Relaxed structures from a DFT study of interstitial Cu at the In core of the perfect 60° dislocation in InP (F-43m)

They can include metastable forms and reference structures, such as a clean host or a free molecule. Learned potentials proposed many of the starting structures, and made any amorphous part.

The defect in the dipole's cell (CuIn288P288, charge -1), relaxed in r2SCAN:
577
Lattice="19.6787 -20.5315 -0.9592 23.5939 20.5315 0.4259 0 0 16.707" pbc="T T T"
P 23.916 -3.85 -0.077
In 19.051 -2.974 -0.071
In 26.323 -2.986 -0.08
P 16.711 -3.88 0.037
P 31.533 -3.571 0.047
P 21.706 -7.257 0.121
P 29.085 -7.194 0.128
In 24.111 -6.408 0.084
P 21.528 -17.522 0.214
In 23.982 -16.653 0.205
P 24.141 -14.087 0.224
In 26.586 -13.259 0.227
P 26.639 -10.674 0.188
In 21.775 -9.816 0.199
In 29.073 -9.806 0.212
In 16.907 -6.417 0.208
In 31.509 -6.216 0.187
P 11.423 -0.631 0.224
In 16.813 -16.67 0.276
P 16.951 -14.117 0.343
In 19.345 -13.237 0.266
P 19.376 -10.682 0.263
In 14.621 -9.845 0.404
P 14.551 -7.316 0.414
Cu 35.881 -4.925 0.403
In 34.089 -2.774 0.416
P 12.243 -10.711 0.542
In 12.066 -3.082 0.455
In 9.826 -6.615 0.646
P 42.171 -0.446 0.587
In 37.515 0.445 0.61
P 35.039 -0.378 0.691
P 7.411 -7.33 0.773
P 9.806 -4.126 0.798
P 38.012 2.97 0.777
In 5.359 -2.933 0.932
In 35.855 7.304 0.899
In 33.444 4.066 0.957
P 33.439 6.575 1.017
P 6.041 -0.448 1.144
In 1.341 0.479 1.11
P 31.085 3.202 1.119
In 31.017 10.684 1.116
In 8.568 0.382 1.152
P 9.213 2.893 1.19
In 28.661 7.355 1.198
P 28.618 9.881 1.222
In 11.795 3.597 1.274
P 11.769 6.244 1.253
P 26.313 6.422 1.315
In 14.182 7.196 1.323
P 14.186 9.817 1.258
P 21.487 9.813 1.349
In 16.621 10.638 1.332
In 23.886 10.694 1.316
P 16.723 13.277 1.332
In 26.347 14.155 1.306
P 16.859 2.954 1.442
In 26.457 3.874 1.367
P 19.116 6.39 1.385
In 21.521 7.249 1.376
P 23.953 13.251 1.353
In 19.198 14.112 1.375
P 19.437 16.675 1.448
P 26.547 16.704 1.399
P 14.922 -0.557 1.45
P 24.111 2.961 1.473
In 19.266 3.822 1.473
In 21.892 17.571 1.452
In 17.262 0.402 1.629
P 22.157 -0.463 1.716
P 29.311 -0.416 1.694
In 24.522 0.425 1.702
In 31.458 0.811 1.875
P 20.278 -3.85 2.037
P 27.652 -3.808 2.039
In 22.66 -2.989 1.992
In 15.502 -3.002 2.106
In 30.086 -2.887 2.093
P 25.367 -7.248 2.184
In 20.486 -6.4 2.204
In 27.787 -6.38 2.198
In 20.363 -16.653 2.308
P 20.525 -14.095 2.349
In 22.941 -13.231 2.313
P 22.988 -10.666 2.289
P 30.264 -10.737 2.316
In 25.409 -9.82 2.27
P 18.108 -7.275 2.296
P 32.693 -7.186 2.311
P 17.947 -17.555 2.355
In 15.801 -13.233 2.443
In 18.187 -9.821 2.356
P 15.805 -10.694 2.48
In 13.361 -6.479 2.516
P 13.224 -3.958 2.522
P 35.436 -3.831 2.457
In 11.048 -9.909 2.647
In 35.146 -6.467 2.56
In 37.952 -2.963 2.586
P 11.015 -7.401 2.716
P 38.61 -0.465 2.695
In 41.051 0.447 2.684
In 34.031 0.675 2.828
In 6.286 -6.441 2.88
In 8.777 -3.176 2.914
In 36.943 3.916 2.881
P 6.375 -3.906 3.003
P 34.551 3.16 3.023
P 37.011 6.446 2.971
In 32.253 7.374 3.123
P 2.461 -0.423 3.196
In 4.926 0.465 3.23
In 29.925 4.051 3.216
P 32.218 9.888 3.189
P 9.526 -0.734 3.271
P 5.484 2.995 3.252
In 7.992 3.792 3.275
P 8.103 6.376 3.281
P 29.862 6.564 3.276
In 10.566 7.176 3.33
In 12.986 10.724 3.341
In 27.446 10.728 3.323
In 13.559 0.254 3.413
P 13.142 2.837 3.383
P 15.452 6.365 3.427
In 25.117 7.28 3.406
P 17.862 9.812 3.424
P 25.067 9.832 3.399
In 20.285 10.667 3.437
P 27.481 13.267 3.383
P 27.651 3.008 3.46
In 15.557 3.776 3.501
In 22.9 3.84 3.548
P 22.736 6.397 3.467
In 17.875 7.229 3.465
P 20.369 13.234 3.46
In 22.789 14.12 3.45
P 23.027 16.675 3.531
In 25.445 17.596 3.503
P 20.518 2.968 3.579
P 18.539 -0.457 3.759
P 25.756 -0.467 3.822
In 20.912 0.424 3.769
In 28.086 0.49 3.752
P 23.928 -3.847 4.105
In 19.048 -2.974 4.104
In 26.34 -2.986 4.102
P 16.708 -3.881 4.212
P 31.558 -3.586 4.22
P 21.71 -7.254 4.298
P 29.07 -7.205 4.306
In 24.115 -6.405 4.262
P 21.522 -17.529 4.392
In 23.977 -16.658 4.382
P 24.136 -14.092 4.401
In 26.581 -13.263 4.405
In 19.348 -13.234 4.443
P 19.379 -10.679 4.44
P 26.633 -10.679 4.366
In 21.778 -9.813 4.376
In 29.066 -9.812 4.393
In 16.906 -6.417 4.384
In 31.484 -6.224 4.379
P 11.423 -0.632 4.4
In 16.817 -16.665 4.454
P 16.954 -14.113 4.521
In 14.62 -9.846 4.58
P 14.55 -7.317 4.591
In 12.066 -3.083 4.631
In 34.185 -2.878 4.586
P 12.243 -10.712 4.719
In 9.826 -6.615 4.823
P 42.162 -0.459 4.767
P 35.063 -0.416 4.843
In 37.508 0.457 4.788
P 7.411 -7.331 4.95
P 9.806 -4.126 4.975
P 38.019 2.975 4.954
In 5.362 -2.931 5.112
In 33.447 4.066 5.135
In 35.855 7.302 5.075
P 33.439 6.574 5.194
P 6.047 -0.447 5.322
In 8.576 0.383 5.33
In 1.335 0.47 5.289
P 31.087 3.204 5.294
In 31.016 10.684 5.295
P 9.217 2.896 5.367
In 11.798 3.601 5.45
P 11.773 6.248 5.431
In 28.661 7.356 5.379
P 14.204 9.817 5.439
P 28.617 9.881 5.401
In 26.456 3.876 5.54
P 26.311 6.423 5.49
In 14.187 7.2 5.5
P 21.485 9.813 5.526
In 16.643 10.649 5.516
In 23.885 10.694 5.494
P 16.748 13.234 5.548
P 23.951 13.251 5.533
In 26.346 14.155 5.484
P 14.922 -0.558 5.628
P 16.86 2.952 5.62
P 24.11 2.962 5.648
In 19.267 3.821 5.65
P 19.117 6.387 5.562
In 21.521 7.25 5.553
In 19.19 14.104 5.553
P 19.421 16.661 5.626
P 26.551 16.703 5.581
In 21.879 17.555 5.626
In 17.262 0.4 5.807
P 22.157 -0.461 5.89
P 29.32 -0.423 5.876
In 24.524 0.426 5.878
In 31.469 0.807 6.02
P 20.274 -3.85 6.211
P 27.676 -3.803 6.225
In 22.654 -2.988 6.164
In 15.502 -3.003 6.283
In 30.124 -2.894 6.261
In 25.41 -9.819 6.448
P 25.367 -7.246 6.363
In 20.484 -6.4 6.379
In 27.788 -6.378 6.377
P 17.944 -17.563 6.532
In 20.36 -16.656 6.486
P 20.524 -14.098 6.526
In 22.941 -13.232 6.491
P 22.988 -10.666 6.467
P 30.276 -10.728 6.491
In 18.185 -9.822 6.533
P 18.106 -7.276 6.472
P 32.727 -7.165 6.479
In 15.8 -13.235 6.62
P 15.804 -10.696 6.656
In 13.361 -6.479 6.693
In 35.195 -6.381 6.652
P 13.224 -3.959 6.699
P 35.412 -3.812 6.68
In 11.047 -9.91 6.823
In 37.92 -2.986 6.758
P 11.014 -7.402 6.893
P 38.596 -0.483 6.868
In 41.037 0.437 6.861
In 34.043 0.652 6.967
In 6.286 -6.441 7.056
In 8.778 -3.176 7.092
In 36.941 3.913 7.055
P 37.009 6.443 7.148
P 6.377 -3.907 7.181
P 34.553 3.142 7.194
In 32.255 7.371 7.301
P 9.527 -0.734 7.449
P 2.46 -0.426 7.373
In 4.926 0.465 7.405
P 5.484 2.995 7.428
In 29.927 4.042 7.395
P 32.218 9.885 7.367
In 7.993 3.794 7.452
P 8.106 6.379 7.457
P 29.864 6.557 7.454
In 10.57 7.184 7.507
In 13.001 10.746 7.513
In 27.445 10.729 7.501
In 13.557 0.253 7.589
P 13.141 2.836 7.56
P 27.647 3.014 7.635
P 15.452 6.363 7.604
P 22.736 6.396 7.644
In 17.875 7.224 7.644
In 25.116 7.278 7.583
P 17.865 9.8 7.607
P 25.067 9.83 7.576
In 20.283 10.666 7.616
P 20.365 13.232 7.641
P 27.481 13.267 7.559
In 22.782 14.118 7.629
In 15.556 3.776 7.676
In 22.9 3.839 7.725
P 23.015 16.673 7.709
In 25.436 17.594 7.679
P 20.519 2.966 7.756
P 18.541 -0.458 7.937
In 20.914 0.422 7.946
In 28.087 0.5 7.926
P 25.757 -0.464 7.996
P 23.917 -3.848 8.274
In 19.05 -2.975 8.281
In 26.326 -2.986 8.27
In 24.109 -6.406 8.437
P 16.709 -3.881 8.39
P 31.574 -3.565 8.423
P 26.642 -10.672 8.542
P 21.705 -7.258 8.474
P 29.086 -7.19 8.482
In 31.512 -6.212 8.539
P 21.525 -17.527 8.568
In 16.806 -16.678 8.628
In 23.98 -16.655 8.559
P 24.141 -14.088 8.578
In 26.587 -13.258 8.581
In 19.342 -13.24 8.619
P 19.374 -10.684 8.616
In 21.773 -9.817 8.552
In 29.076 -9.801 8.566
In 16.906 -6.418 8.561
P 11.423 -0.632 8.579
P 16.948 -14.124 8.696
In 14.62 -9.847 8.757
P 14.55 -7.317 8.767
In 12.067 -3.083 8.809
In 34.214 -2.891 8.765
P 12.242 -10.713 8.895
P 42.162 -0.46 8.942
In 9.826 -6.616 8.999
P 35.021 -0.415 9.028
In 37.489 0.431 8.96
P 7.411 -7.331 9.127
P 38.005 2.956 9.129
P 9.807 -4.127 9.152
In 5.36 -2.932 9.287
In 33.451 4.05 9.308
In 35.853 7.301 9.251
P 33.441 6.562 9.37
P 6.045 -0.448 9.498
In 8.573 0.383 9.507
In 1.334 0.472 9.464
P 9.216 2.895 9.544
P 31.09 3.191 9.474
In 31.016 10.684 9.47
In 11.797 3.601 9.627
P 11.774 6.247 9.606
In 28.661 7.355 9.553
P 14.207 9.818 9.612
P 28.617 9.88 9.577
In 26.455 3.875 9.72
P 19.118 6.384 9.74
P 26.311 6.422 9.668
In 14.187 7.203 9.676
In 21.521 7.249 9.73
P 21.486 9.812 9.703
In 16.641 10.667 9.684
In 23.885 10.693 9.67
P 16.727 13.249 9.688
P 23.953 13.25 9.708
In 19.169 14.103 9.729
In 26.346 14.154 9.66
P 14.921 -0.559 9.804
P 16.858 2.952 9.796
P 24.109 2.961 9.826
In 19.266 3.819 9.826
P 19.407 16.662 9.803
P 26.548 16.703 9.754
In 21.863 17.557 9.804
P 29.315 -0.415 10.05
In 17.261 0.4 9.982
P 22.158 -0.462 10.068
In 24.524 0.426 10.052
In 22.657 -2.988 10.341
In 31.453 0.817 10.291
P 20.276 -3.85 10.389
P 27.646 -3.807 10.389
In 30.086 -2.893 10.443
P 25.363 -7.249 10.536
In 27.782 -6.379 10.547
In 15.502 -3.003 10.459
P 22.986 -10.668 10.641
In 25.407 -9.821 10.622
P 18.106 -7.276 10.65
In 20.484 -6.4 10.557
P 17.941 -17.563 10.707
In 20.358 -16.657 10.66
P 20.523 -14.099 10.701
In 22.939 -13.233 10.666
P 30.275 -10.728 10.667
In 18.185 -9.822 10.709
P 32.722 -7.164 10.653
In 15.8 -13.235 10.795
P 15.804 -10.696 10.833
In 35.19 -6.375 10.794
In 13.36 -6.48 10.869
P 13.224 -3.959 10.875
P 35.383 -3.807 10.882
In 37.898 -2.983 10.929
In 11.047 -9.911 11
P 38.589 -0.483 11.044
In 41.032 0.437 11.031
P 11.014 -7.402 11.07
In 6.286 -6.441 11.233
In 34.054 0.646 11.178
In 36.944 3.913 11.232
In 8.778 -3.176 11.268
P 37.009 6.444 11.323
P 6.377 -3.906 11.356
P 34.557 3.14 11.375
P 2.461 -0.425 11.547
In 32.255 7.37 11.472
P 32.218 9.884 11.541
P 9.527 -0.734 11.627
In 4.926 0.465 11.581
P 5.484 2.995 11.604
In 7.994 3.795 11.627
In 29.927 4.047 11.57
P 8.106 6.379 11.633
P 29.864 6.56 11.63
P 13.142 2.837 11.737
In 10.571 7.184 11.681
In 13 10.747 11.679
In 27.445 10.729 11.677
P 27.481 13.266 11.736
In 13.559 0.253 11.767
P 27.649 3.011 11.812
P 15.453 6.364 11.78
P 22.735 6.397 11.821
In 17.876 7.226 11.818
In 25.116 7.28 11.76
P 17.865 9.802 11.774
P 25.067 9.832 11.753
In 20.283 10.667 11.792
P 20.366 13.233 11.81
In 22.783 14.117 11.803
P 20.517 2.968 11.934
In 15.558 3.776 11.854
In 22.899 3.84 11.902
P 23.018 16.672 11.879
In 25.437 17.594 11.853
P 18.539 -0.458 12.112
In 20.912 0.423 12.122
In 28.082 0.495 12.104
P 25.754 -0.466 12.174
In 26.328 -2.988 12.446
P 23.92 -3.848 12.455
In 19.048 -2.974 12.457
In 24.114 -6.407 12.614
P 16.709 -3.881 12.566
P 31.53 -3.589 12.582
P 21.52 -17.529 12.743
In 23.976 -16.658 12.734
P 26.632 -10.68 12.717
In 21.777 -9.814 12.729
In 29.064 -9.813 12.739
P 21.708 -7.255 12.651
P 29.066 -7.206 12.654
In 16.905 -6.418 12.738
In 31.479 -6.224 12.702
In 16.818 -16.664 12.805
P 24.135 -14.093 12.753
In 26.581 -13.264 12.757
In 19.348 -13.234 12.796
P 19.378 -10.679 12.793
P 11.423 -0.633 12.756
P 16.954 -14.112 12.873
In 14.619 -9.847 12.933
P 14.55 -7.318 12.944
In 12.067 -3.084 12.985
In 34.14 -2.873 12.964
P 12.242 -10.714 13.071
P 42.159 -0.459 13.113
In 37.499 0.459 13.134
In 9.827 -6.616 13.176
P 35.055 -0.421 13.232
P 7.412 -7.331 13.303
P 9.807 -4.127 13.329
P 38.021 2.976 13.307
In 35.854 7.3 13.427
In 5.361 -2.931 13.463
In 33.445 4.057 13.481
P 33.439 6.567 13.544
In 1.333 0.469 13.638
P 31.088 3.184 13.645
In 31.016 10.683 13.646
P 6.046 -0.446 13.674
In 8.575 0.385 13.684
P 9.217 2.898 13.72
In 28.661 7.355 13.73
In 11.799 3.602 13.803
P 11.774 6.25 13.782
P 26.311 6.424 13.844
P 14.204 9.822 13.784
P 28.617 9.88 13.753
In 23.885 10.694 13.848
P 16.746 13.245 13.826
In 26.345 14.156 13.836
In 26.455 3.876 13.895
P 19.116 6.389 13.918
In 14.188 7.204 13.85
In 21.521 7.25 13.907
P 21.485 9.814 13.881
In 16.642 10.659 13.851
P 23.951 13.251 13.885
In 19.188 14.107 13.901
P 26.55 16.704 13.929
P 14.923 -0.558 13.981
P 16.86 2.953 13.974
P 24.109 2.962 14.001
In 19.267 3.822 14.005
P 19.412 16.665 13.966
In 21.872 17.555 13.973
P 22.155 -0.462 14.243
P 29.311 -0.415 14.232
In 17.263 0.401 14.161
In 24.52 0.426 14.229
In 31.463 0.799 14.437
In 22.654 -2.988 14.518
P 20.274 -3.85 14.565
P 27.651 -3.81 14.573
In 15.503 -3.003 14.637
In 30.079 -2.889 14.599
P 25.366 -7.249 14.716
In 20.484 -6.4 14.733
In 27.787 -6.383 14.727
In 20.364 -16.653 14.838
In 22.942 -13.231 14.843
P 22.988 -10.667 14.819
P 30.267 -10.732 14.842
In 25.409 -9.821 14.8
P 18.107 -7.275 14.826
P 32.696 -7.176 14.82
P 17.947 -17.555 14.884
P 20.526 -14.096 14.879
In 18.186 -9.821 14.886
In 35.159 -6.441 14.894
In 15.802 -13.232 14.973
P 15.805 -10.693 15.01
In 13.361 -6.479 15.047
P 13.225 -3.959 15.053
P 35.444 -3.801 15.101
In 37.962 -2.958 15.107
In 11.048 -9.91 15.176
P 11.015 -7.402 15.247
P 38.606 -0.46 15.217
In 41.049 0.447 15.209
In 34.052 0.681 15.338
In 6.286 -6.441 15.409
In 8.777 -3.176 15.444
In 36.946 3.919 15.408
P 6.376 -3.906 15.532
P 37.011 6.449 15.501
P 34.554 3.165 15.552
In 32.255 7.371 15.65
P 2.458 -0.423 15.724
In 29.928 4.042 15.742
P 32.218 9.885 15.718
P 9.525 -0.734 15.802
In 4.924 0.465 15.757
P 5.483 2.995 15.78
In 7.992 3.793 15.805
P 8.104 6.377 15.81
P 29.864 6.557 15.805
In 13.558 0.254 15.942
P 13.141 2.838 15.913
In 10.568 7.179 15.859
In 25.117 7.278 15.937
P 25.068 9.83 15.929
In 12.991 10.733 15.854
In 27.445 10.729 15.853
P 27.481 13.267 15.912
P 27.647 3.013 15.988
In 15.557 3.779 16.029
P 15.451 6.368 15.957
P 22.736 6.396 15.998
In 17.873 7.233 15.996
P 17.86 9.816 15.954
In 20.284 10.669 15.971
P 20.367 13.236 15.989
In 22.787 14.123 15.981
In 25.439 17.596 16.028
P 20.519 2.967 16.111
In 22.901 3.839 16.079
P 23.018 16.678 16.056
P 18.541 -0.458 16.291
P 25.746 -0.467 16.35
In 20.915 0.423 16.3
In 28.073 0.497 16.284
